Simulation summary

Compound & Symmetry & Theory & Remark & Result \\
\hline
Zr$_{5}$Cd$_{4}$SnB$_{8}$ & R3m, no. 160 & r²SCAN & - & energy above competing phases 40 meV/atom; states at Fermi level 0.19 per eV per atom \\
Lu$_{20}$Pa$_{3}$HfZrAl$_{15}$C$_{32}$ & Cm, no. 8 & r²SCAN & - & energy above competing phases 34 meV/atom; cohesive energy 6.32 eV/atom; states at Fermi level 0.05 per eV per atom \\
Cu$_{12}$CdZn$_{5}$Ge$_{5}$PoSe$_{24}$ & C2, no. 5 & HSE & - & energy above competing phases 18 meV/atom \\
Li$_{6}$InN$_{3}$ & C2/m, no. 12 & r²SCAN & - & energy above competing phases 7 meV/atom \\
Mg2Hf5O12 & P1 & r²SCAN & - & energy above competing phases 36 meV/atom \\
Hf$_{7}$O$_{13}$(TeO$_{3}$) & P1, no. 1 & r²SCAN & with spin-orbit coupling & energy above competing phases 31 meV/atom \\
Na2CaMn2GeV2O12 & I41/acd & r²SCAN & - & energy above competing phases -8 meV/atom \\
LiLa$_{7}$Ta$_{7}$IO$_{32}$ & P1, no. 1 & r2SCANh & - & energy above competing phases 17 meV/atom \\